Computed values

Task: estimate the TASK result for ordered K0.75Na0.25HS (space group P1).
Answer: median optical transition energy 11.13 eV